First-principles data

We ran DFT (LDA) on Ga2AsSb in P3m1, trigonal and found that its computed occupied-unoccupied gap is 0.000 eV.

When La4Zr2SiO12 in R-3, rhombohedral is calculated with MACE-MPA-0 (machine-learned potential), the arithmetic mean of the Voigt and Reuss shear moduli is 67.06 GPa, the Young's modulus E in the Hill approximation is 176.1 GPa, the elastic constant C11 is 268.2 GPa, the elastic constant C12 is 124.0 GPa, the elastic constant C13 is 109.4 GPa and the elastic constant C33 is 207.2 GPa.

We ran MACE-MPA-0 (machine-learned potential) on K2Na2OCl2 in I4/mmm, tetragonal and found that its cell volume per atom is 27 A^3/atom.

We ran DFT (PBEsol) on a H atom occupying an O lattice site (H_O) (3-fold site) in M'-yttrium tantalate (sublattice concentration 1/16) and found that its total magnetization of the cell is 1 Bohr magnetons and its largest local magnetic moment (spin contribution) is 0.541 Bohr magnetons.